compound  space group  system  theory  remark  result
initially bare Nb(110), after adsorbing 9.8 F per nm²  -  0.92 nm² cell  rev-vdW-DF2//r2SCAN+rVV10  r2SCAN+rVV10 missed its lab check on level shifts  work function 4.81 eV; ΔWF vs. unmodified surface 0.09 eV
amorphous 1:1:2 indium-gallium-zinc oxide  -  Zn atom (neighbours O at 1.97, 2.03, 2.03, 2.12 and 2.31 Å; nearest metal Zn at 2.99 Å; 2.79 Å from the defect) at an O vacancy (charge +2; the missing O was bonded to 4 In; nearest metals In at 2.3 Å, In at 2.4 Å, In at 2.4 Å, Zn at 2.8 Å and In at 3.3 Å)  LAK ΔSCF on r2SCAN geometries  not checked against measurements; a learned potential made the glass; includes a lasting rearrangement of the glass; without the cell's charged background, about 0.2 eV higher per unit of positive charge  core-electron binding energy shift ΔCEBE of Zn 2p from the Zn mean in the defect-free film 0.35 eV
first saddle point along the reaction coordinate for Ge–O cleavage by OH⁻ in water (GeO modeled as a Ge(OH)-OGeOH cluster)  -  3 further explicit waters, etchant at 1 mol/L, associative path; at this point: Ge-O forms and H transfer  B3LYP-D4/C-PCM  -  Ge-O bond distance (bond to the leaving group) 1.806 Å; unsigned wavenumber of the imaginary mode 56 cm-1; internuclear distance of the nascent Ge–O bond 3.314 Å; angle θ between the incipient bond and the bond to the leaving group (LG) 84 deg
W(110)/amorphous Al$_{2}$O$_{3}$/W(110) stack  -  W atom (bonded to 1 O at 2.10 Å and 8 W at 2.62 to 3.15 Å; in the electrode's outer plane) in a stack  LAK ΔSCF on r2SCAN geometries  atoms' shifts narrowly missed their lab check; one small model of the interface; the stack has a lower, rebuilt form  W 4f7/2 BE (vs. E$_{F}$, calibrated to one measured line) 30.92 eV; W 4f core-level shift relative to the mean binding energy inside the electrode -0.26 eV
monoclinic (P21/c) HfO2 with Mg on 3.12% of the cation sites, compensating vacancies on 1.56% of the O sites and uncompensated vacancies on 1.56% of the O sites  -  stress-free, one quasi-random Hf31MgO62 cell  r2SCAN+rVV10  not checked against measurements  shortest lattice parameter of the pseudocubic cell 5.093 Å; intermediate axis length of the pseudocubic unit cell 5.170 Å; longest pseudocubic lattice constant 5.256 Å
amorphous 2:3:1 indium-gallium-zinc oxide  -  Ga atom (with a share of the trapped electrons; neighbours O at 1.82, 1.88 and 1.94 Å; nearest metal Zn at 2.45 Å; 1.28 Å from the defect) at an O vacancy (charge 0; the missing O was bonded to 1 In, 1 Ga and 2 Zn; nearest metals Ga at 1.3 Å, Zn at 1.8 Å, Zn at 1.9 Å, In at 2.4 Å and In at 3.3 Å)  r2SCAN ΔSCF  not checked against measurements; a learned potential made the glass  core-electron binding energy shift ΔCEBE of Ga 2p from the Ga mean in the defect-free film -0.26 eV
ZnO  -  Sc substitutional on Zn (Sc$_{\mathrm{Zn}}$), most stable geometry for each charge state  DD-r2SCAN  not checked against measurements  ΔV$_{rel}$ (q = +1, E$_{F}$ = E$_{V}$) 6.1 Å3; Ω$_{rel}$ for q = +1 with E$_{F}$ at the conduction-band minimum 8.5 Å3; ∂E^f/∂ε$_{biax}$, (001) plane, tensile ε > 0, q = +1, E$_{F}$ = VBM -97 meV/%; dE_f/dε (uniaxial stress ∥ [100], tensile ε > 0, q = +1, E$_{F}$ = E$_{VBM}$) -26 meV/%
clean Ge(001)-(2×1) surface  -  reaction GeH3CH3(g) → GeH2CH3* + H* (dissociative adsorption) at the two atoms of one dimer (bare Ge and bare Ge), 2.56 nm² supercell  r2SCAN+rVV10  -  TS distance between the two Ge atoms that become bonded 2.89 Å; d(H–Ge) at the TS (bond formed) 1.66 Å; transition-state interatomic distance of the Ge–H bond broken in the reaction 1.88 Å; lower-bound estimate of the transition structure's imaginary frequency 252 cm-1
4H-SiC  P63mc  B on C's site next to Mg on Si's site, 4H polytype, charge 0, spin 1/2, on the hexagonal site of Si and the quasi-cubic site of C, about C1 symmetry, nucleus: C with 3 Si at 1.86 Å and 1 Mg at 2.15 Å, with the most spin  PBEsol on HSE06 geometries  this charge is never the stable one  A$_{iso}$(¹³C) 20.1 MHz; anisotropic ¹³C HFC A$_{aniso}$ (A∥ = A$_{iso}$ + 2A_aniso) 27.5 MHz; spin-up minus spin-down electron count in the atom's Voronoi cell 0.290 electrons
carbon-doped 2H-WSe$_{2}$ (P63/mmc) at a doping level of 6.7×10²⁰ atoms/cm³ (2.08% Se-site substitution)  -  layered bulk, periodic dopants (q = 0), undoped r2SCAN+rVV10 cell, w/o SOC  r2SCAN on r2SCAN+rVV10 geometries  not checked against measurements  v$_{VB}$/v$_{VB}$,0 after unfolding, at the one-hole-per-dopant energy 0.70; spectral weight retained by the unfolded valence band at the level one hole per dopant would reach 81 %; C contribution to the valence band at the one-hole-per-dopant level 1.4 %; fraction of undoped valence-band states on the atom that the dopant replaces, at E$_{F}$ for one hole per dopant 0.5 %
InGaZnO$_{4}$ (amorphous)  -  Ga atom (bonded to 5 O; 3.87 Å from the defect) at an O vacancy holding one H (charge -1; as H on metal; the missing O was bonded to 3 In; nearest metals In at 1.7 Å, In at 1.8 Å, In at 2.2 Å, Zn at 3.1 Å and In at 3.2 Å)  HSE06 on r2SCAN geometries  such values missed their lab check; a learned potential made the glass; it may ionize in a larger cell; metals trap two of the electrons, and in HSE06 such forms are almost never as stable as charge +1  C_Q (e²qQ/h) of ⁷¹Ga -28.6 MHz
reaction Cu(hfac)(cod)* → Cu(CF3C(O)CC(CF3)O)(cod)* + H* on Al-terminated θ-CuAl2(001) precovered with 13.7 H per nm²  -  1.83 nm² cell, cod: 1,5-cyclooctadiene, hfac: hexafluoroacetylacetonate  harmonic transition-state theory on r2SCAN+rVV10//rev-vdW-DF2  the same calculation in rev-vdW-DF2 missed its lab check on clean surfaces' barriers; the surface itself rearranges; the layer rearranges into a higher form than its reference, and a lower one may exist; an adsorbed state may be short-lived; it may split as it lands; may include a further rebuilding of the surface; may be too fast, as any rise to the separated fragments isn't counted  log10(k$_{f}$/s⁻¹) at 200 °C -23.1; log10(k$_{f}$/s⁻¹) at 300 °C -16.9; log10(k$_{f}$/s⁻¹) at 400 °C -12.5
Mo2C  Pbcn  Cl trapped at a vacancy of Mo, Cl next to 3 Mo and 4 C, host C displaced off the lattice sites, including the vacancy's formation, Cl taken from HCl with release of H2, removed Mo referred to the pure element  RPBE on rescaled r2SCAN geometries  not checked against measurements  dissolution energy neglecting zero-point vibrations 4.77 eV; solution energy including r2SCAN zero-point energy 4.78 eV
TS of the protolysis WO(NH$_{2}$)$_{2}$Cl$_{2}$(g) + NH$_{3}$(g) → WO(NH$_{2}$)$_{3}$Cl(g) + HCl(g)  -  along the singlet reaction coordinate  ωB97X-D3(BJ)  -  breaking W–Cl bond length 3.71 Å; order of the breaking tungsten-chlorine bond from Mayer analysis 0.11; breaking H–N bond length 1.46 Å; order of the breaking hydrogen-nitrogen bond from Mayer analysis 0.27; distance between the W and N atoms of the bond being made 2.07 Å; Mayer bond order of the forming W-N bond 0.83
gaseous InOF  -  name: fluorooxoindium  binary-encounter-Bethe (BEB) theory on Hartree-Fock orbitals with an ωB97M-V threshold  this method missed its lab check  maximum total electron ionization cross section σ$_{max}$ 6.78 Å²
clean bixbyite Y$_{2}$O$_{3}$(111) surface  -  C atom (bonded to H and 2 O, and to O of the surface) of intact adsorbed HCOOH, adsorbed at a surface density of 0.52 × 10¹⁴ per cm²  HSE06 ΔSCF on r2SCAN+rVV10 geometries  not checked against measurements; at best metastable, as a reacted form is lower  C 1s binding energy shift vs. gaseous HCOOH (reference C bonded to H and 2 O) -2.30 eV